Simulation summary

Task: estimate the DFT-r2SCAN result for hcp Ru (33-61)[1-100] symmetric tilt grain boundary (remark: may depend on the cell's size).
Answer: largest interstitial void radius, measured to the nearest nucleus 2.27 Å

Task: estimate the r²SCAN+rVV10 result for an unsupported 6-cation-layer HfO2 (010) slab cleaved from the monoclinic P21/c phase (pristine surfaces, ε_biaxial = -3%) (remark: not checked against measurements).
Answer: cation Bader charge averaged over cation layer 1 on both sides (layer 1 = outermost) 2.59 e, cation Bader charge averaged over cation layer 2 on both sides (layer 1 = outermost) 2.63 e and cation Bader charge averaged over cation layer 3 on both sides (layer 1 = outermost) 2.64 e

Q: What does r²SCAN ΔSCF on r²SCAN+rVV10 geometries give for an F atom (bonded to Hf; accepting an H bond from O; one of 3 alike) of intact adsorbed HfF4 on OH/4H-SiC(0001) (1 OH on every top-layer Si) (adsorbed at an areal density of 1.02/nm²) (remark: its lab check passed, but had no case like this; an idealized termination)?
A: The binding energy Eb of the fluorine 1s level with respect to the vacuum level of the surface without adsorbates (calibrated to one measured line) is 689.19 eV.

Task: estimate the HSE06 on r²SCAN geometries result for an O atom (bonded to 2 In and 1 Ga; 3.88 Å from the defect) at interstitial H (charge -1; as a hydroxyl; nearest metals Ga at 2.4 Å, In at 2.5 Å, Zn at 2.6 Å, In at 2.7 Å and Zn at 2.7 Å) in non-crystalline InGaZnO4 formed by cooling at 270 kelvin per picosecond (remark: such values missed their lab check; a learned potential made the glass; it may ionize in a larger cell; metals trap two of the electrons, and in HSE06 such forms are almost never as stable as charge +1; includes a lasting rearrangement of the glass).
Answer: ¹⁷O quadrupolar coupling constant C_Q 5.64 MHz

Q: What does rev-vdW-DF2 give for a 5-atom Mn cluster on α-cristobalite SiO2(101) with 4.9 single silanols per nm² (unreacted with the surface) (remark: the same calculation in r2SCAN+rVV10 missed its lab check; rests on an intact structure that is metastable against reacting with the surface; its magnetic state differs between methods; the flat form isn't level)?
A: The energy of the heaped or upright form less the flat-lying form is -1.05 eV.

Task: estimate the a collision-limit estimate on ωB97M(2)//PBE0-D3(BJ) result for the gas-phase reaction AsMeCl2 → AsCl2 + Me (remark: not checked against measurements).
Answer: upper-limit estimate of log10(k∞ / s⁻¹) at T = 200 °C -11.6, upper-limit estimate of log10(k∞ / s⁻¹) at T = 300 °C -6.4 and upper-limit estimate of log10(k∞ / s⁻¹) at T = 400 °C -2.8

Q: What does RPBE ΔSCF on r²SCAN+rVV10 geometries give for a C atom (in C8H10O2Ru; bonded to O and Ru, and to 3 Mo of the surface; one of 2 alike) of reacted tricarbonyl(2,3-dimethylbutadiene)ruthenium (split into C8H10O2Ru (on Mo) and CO (on Mo)) on clean Mo(110) (adsorbed at an areal density of 0.89/nm²) (remark: not checked against measurements; other products may be lower)?
A: The shift in carbon 1s binding energy, after adding the work function of the surface without adsorbates, from that of carbon bonded to oxygen and ruthenium in Ru(dmbd)(CO)3 vapor is -3.69 eV.

Q: What does LDA on r²SCAN+rVV10 geometries give for La(Hf) substitutional point defect at the 180° domain wall with (010) wall plane in FE orthorhombic Pca2_1 Hf0.5Zr0.5O2 (with the tetragonal pattern kept and the polar layers in register, cations ordered in planes that alternate along c, at +1% biaxial strain across the polar axis, charge -1, defect at (0, 0, 0) of the non-polar parent's cell, one defect per 53 Å² of wall) (remark: not checked against measurements; uncorrected for its images' field, which can attract the wall)?
A: The trapping energy of the defect at the domain wall, positive if attractive is 0.193 eV and the abs(ΔE) between the two domains is 0.000 eV.